Calculated properties

Ca2Zr3O8 (31-1) [C2/m], O-terminated, with O and ZrO beneath, from the bulk band edges
functional: DFT (r2SCAN)
electron affinity χ: 2.45 eV

corundum aluminum oxide, V(Al)-mediated Hf(Al) diffusion, charge state -2
functional: RPA+ on HSE06's orbitals
remark: this method missed its lab check
diffusion barrier in the (0 0 1) plane: 2.60 eV

CdSnAsP [I2_12_12_1], Cd vacancy, in the growth regime where the defect forms most readily
functional: r2SCAN+rVV10 with HSE06 band edges
remark: further charges may be stable
energy of formation for net charge 0 with the electron chemical potential at the VBM: 2.11 eV
energy of formation for net charge -2 with the electron chemical potential at the VBM: 2.77 eV

chalcopyrite GaAlAs2, As-on-Ga antisite
functional: hybrid DFT (HSE06)
remark: further charges may be stable
transition level ε(2+/+) measured from the VBM: 0.55 eV
transition level ε(2+/+) measured down from the CBM: 1.53 eV
transition level ε(+/0) measured from the VBM: 0.98 eV
donor ionization energy (+/0): 1.09 eV